Within DFT-r2SCAN, orthorhombic Pd6Au5Sb [Immm, orthorhombic] is found to have an interband part of Im ε(ω) at a photon energy of 0.5 eV of 72, an interband part of Im ε(ω) at a photon energy of 0.75 eV of 42, an interband part of Im ε(ω) at a photon energy of 1 eV of 36, an interband part of Im ε(ω) at a photon energy of 1.25 eV of 30, an interband part of Im ε(ω) at a photon energy of 1.5 eV of 27 and an interband part of Im ε(ω) at a photon energy of 2 eV of 16. Within r2SCAN+rVV10, orthorhombic CdSnSbAs [I212121, orthorhombic] is found to have a wavelength of the dip in R(λ) of 550 nm and a reflectance at the dip of 36 %. Within DFT-r2SCAN, tetragonal Hf3RhIr2 [P4/mmm, tetragonal] is found to have a volume of 17.3 Å³ per atom. CuPtCl5 [C2/c] was studied in DFT-HSE06, where its calculated band-gap energy equals 0.00 eV. C14H16N2O6Zn [P-1] was studied in r2SCAN+rVV10 shifted to the HSE06 gap, where its long-wavelength index of refraction equals 1.70, its clamped-ion dielectric permittivity ε(∞) equals 2.89, its index of refraction at 589 nm equals 1.73, its birefringence in the long-wavelength limit equals 0.358, its birefringence Δn at 589 nm equals 0.394 and its V-number equals 30. Within DFT-r2SCAN, tetragonal VCo2Ir [P4/mmm, tetragonal] is found to have a mean net atomic charge of V from Bader analysis of 1.22 e, a mean net atomic charge of Co from Bader analysis of -0.05 e and a mean net atomic charge of Ir from Bader analysis of -1.12 e. Within DFT-r2SCAN, rhombohedral Sr2Mg16In [R3m, rhombohedral] is found to have a number of electrons in occupied 5s states per In atom of 1.7, an indium 5s band centre (filled states only, Fermi level at zero) of -5.40 eV, a number of electrons in occupied 5p states per In atom of 3.7 and an indium 5p band centre (filled states only, Fermi level at zero) of -2.16 eV. Within DFT-r2SCAN, trigonal Ra3Cr2H12 [P-3m1, trigonal] is found to have a density of states effective mass for electrons of 2.3 mₑ, a CB effective density of states at room temperature of 8.9e+19 cm^-3, an energy separation to the next conduction band of the same spin of 0.00 eV, a hole DOS mass mdh of 20 mₑ, an effective density of states in the valence band at room temperature of 2.2e+21 cm^-3 and a separation of the two highest valence bands in the VBM spin channel of 0.00 eV. Within r2SCAN+U+rVV10, monoclinic SrMnCl6 [C2/c, monoclinic] is found to have a calculated band-gap energy of 1.03 eV. monoclinic CsYMo2O8 [P2/c, monoclinic] was studied in DFT-r2SCAN, where its effective electron mass along c* equals 2.3 mₑ, its me* along b equals 2.4 mₑ and its electron effective mass along [100] equals 23 mₑ. MgGaAlS4 [I-4] was studied in DFT-HSE06, where its calculated band-gap energy equals 4.23 eV. Within DFT-r2SCAN, monoclinic BaPdSi [P21/c, monoclinic] is found to have a volume-normalised absorption cross-section of a small spherical particle in water over 400–700 nm of 23 μm²/μm³ and a volume-normalised absorption cross-section of a small spherical particle in water over 700–1350 nm of 6.9 μm²/μm³.